First-principles data

r²SCAN+rVV10 predicts that the etch step (*O)3Si(CF3) + HCl(g) → (*O)3SiCl + CHF3(g) (HCl replacing CF3) on α-cristobalite SiO2(101) surface with 4.9 single silanols/nm² (supercell cross-section 1.63 nm²) has a highest occupied level of the slab (after the step, with any gaseous product gone, relative to vacuum) of -8.24 eV, a lowest unoccupied level of the slab (after the step, with any gaseous product gone, relative to vacuum) of -1.60 eV and a change in the cell's outward dipole (after the step, with any gaseous product gone, from the surface before the step) of 0.10 e Å.